Calculations on a CuInP2S6-type monolayer of CuLaP2Se6 (in a form with the mobile ion in the middle plane, moved towards the phosphorus, on the polar form's lattice) with r²SCAN+rVV10 (remark: not checked against measurements) yield a total energy minus that of the polar form of 108.67 meV per 10-atom cell.